Computed values

Mo4S5Se3 (space group P3m1) ((0001) in-plane biaxial strain of -1%) was studied in PBE+D3(BJ), where its average electron effective mass equals 0.59 m_0.
Within PBEsol, AlGaIn2P4 (space group I-4) ((100) in-plane biaxial strain of -1%) is found to have an average electron effective mass of 0.17 m_0.